Calculated properties

molybdenum mononitride (P31c), point defect O_N (site 2 of 2), site fraction 1/16 | LDA | energy of substitution: -1.19 eV